Computed values

1. Cs₂TiI₄Cl₂ (space group C2/m): r2SCAN+rVV10 hole mass (along b) 0.57 m_e, hole mass (at 8° from a) 7.5 m_e, hole mass (at 8° from the normal to the ab plane) 16 m_e
2. FeGeF₄ (space group Pmn2₁): r2SCAN+U density 3.92 g/cm³